Formula	Space group	System	Functional	Remark	E$_{form}$ [eV]
Ba$_{3}$Sr$_{3}$AgZn$_{2}$	P31m, No. 157	neutral B$_\text{i}$ defect, 27-atom cell, from the pure elements	GGA-PBEsol	-	1.08
Pb7S2Se2Te3	C2/m	neutral Pb vacancy (site 1 of 4), 42-atom cell, from the pure elements	HSE	doubtful: it includes the strain energy of another functional's geometry	2.50
CrMnSb$_{2}$O$_{8}$	Cmmm, No. 65	neutral Cr$_\text{Sb}$ defect, 24-atom cell, from the pure elements	r²SCAN	not the ground state; doubtful	-1.43
PtRh$_{2}$S$_{4}$	I4$_{1}$/amd, No. 141	neutral Xe$_\text{i}$ defect, 28-atom cell, from the pure elements	r²SCAN	-	7.67
Ba$_{4}$PdZn$_{3}$	Pmm2, No. 25	neutral V$_\text{Zn}$ defect (site 2 of 3), 32-atom cell, from the pure elements	r²SCAN	-	0.66
Pd$_{7}$InSb$_{2}$As$_{2}$	C2/m, No. 12	neutral V$_\text{Pd}$ defect (6-fold site), 48-atom cell, from the pure elements	HSE	doubtful: it includes the strain energy of another functional's geometry	1.81
SrRhCoSi$_{2}$	I$\bar{4}$m2, No. 119	neutral Rh$_\text{Co}$ defect, 25-atom cell, from the pure elements	r2SCAN+rVV10	-	-1.36
W$_{2}$Ru$_{5}$Co	Amm2, No. 38	neutral O$_\text{i}$ defect, 32-atom cell, from the pure elements	HSE	doubtful: it includes the strain energy of another functional's geometry	0.07
HfMn$_{4}$Ga	F$\bar{4}$3m, No. 216	neutral Ga$_\text{Hf}$ defect, 24-atom cell, from the pure elements	SevenNet-l3i5 (machine-learned potential)	-	1.66
TeSe$_{5}$	C2, No. 5	neutral V$_\text{Se}$ defect (site 2 of 3), 36-atom cell, Te-rich	vdW-DF-cx	doubtful: it includes the strain energy of another functional's geometry	0.96
Ca8As5S	I-4	neutral Ca vacancy (site 1 of 2), 28-atom cell, from the pure elements	LDA	doubtful: it includes the strain energy of another functional's geometry	3.43
ordered In$_{0.75}$Ga$_{0.25}$P$_{0.5}$As$_{0.5}$	Fmm2, No. 42	neutral As$_\text{P}$ defect, 32-atom cell, from the pure elements	BEEF-vdW	doubtful: it includes the strain energy of another functional's geometry	0.14
ordered Si$_{0.5}$Ge$_{0.125}$Sn$_{0.375}$	Cmm2, No. 35	neutral V$_\text{Si}$ defect (next to 1 Ge, 2 Si and 1 Sn), 32-atom cell, from the pure elements	r2SCAN+SOC	-	1.45
Hf5AlSn2	C2/c	neutral Hf vacancy (15-fold site), 32-atom cell, from the pure elements	r2SCAN+SOC	doubtful: it includes the strain energy of another functional's geometry	2.67
SrHgSn	Cmc2$_{1}$, No. 36	neutral V$_\text{Hg}$ defect, 24-atom cell, from the pure elements	PET-MAD-S 1.6 (machine-learned potential)	-	1.24
Ge$_{2}$BiGaTe$_{5}$	R3m, No. 160	neutral V$_\text{Bi}$ defect, 36-atom cell, from the pure elements	r²SCAN	doubtful: it includes the strain energy of another functional's geometry	1.21
ordered Ga$_{0.5}$Al$_{0.5}$P$_{0.75}$Sb$_{0.25}$	Amm2, No. 38	neutral V$_\text{Ga}$ defect (next to 2 P and 2 Sb), 32-atom cell, from the pure elements	HSE	doubtful: it includes the strain energy of another functional's geometry	2.71
ScVF$_{6}$	Fm$\bar{3}$m, No. 225	neutral Sc$_\text{i}$ defect, 32-atom cell, from the pure elements	r²SCAN	doubtful: the run may have ended in a false, metastable or unconverged electronic or spin state	-2.74
Fe3As	Pm-3n	neutral Fe vacancy, 32-atom cell, Fe-rich	GGA-PBEsol	-	0.55
ordered Cd$_{0.125}$Zn$_{0.875}$S$_{0.875}$Se$_{0.125}$	Pm, No. 6	neutral V$_\text{S}$ defect (site 7 of 7), 32-atom cell, from the pure elements	MACE-MPA-0+D3(BJ) (machine-learned potential)	-	3.81
La$_{2}$Ru$_{2}$Al	Immm, No. 71	neutral V$_\text{Al}$ defect, 35-atom cell, from the pure elements	r²SCAN	-	2.61
Ti$_{4}$SbN$_{2}$S	P$\bar{6}$m2, No. 187	neutral C$_\text{i}$ defect, 32-atom cell, from the pure elements	r2SCAN+SOC	-	3.48
ordered Mg$_{0.375}$Cd$_{0.375}$Zn$_{0.25}$S	P$\bar{4}$, No. 81	neutral V$_\text{Zn}$ defect (site 1 of 2), 32-atom cell, from the pure elements	HSE	doubtful: it includes the strain energy of another functional's geometry	5.27
CaMg$_{6}$Cu$_{6}$	P6/mmm, No. 191	neutral V$_\text{Mg}$ defect (15-fold site), 39-atom cell, from the pure elements	PET-MAD-S 1.6 (machine-learned potential)	-	1.71